Computed values

Zr2Nb4C3 (P-3m1), fixed Ti2Nb4C3 cell by vdW-DF3-opt1 => density of states within about 0.2 eV of the Fermi level 0.677 states/eV per atom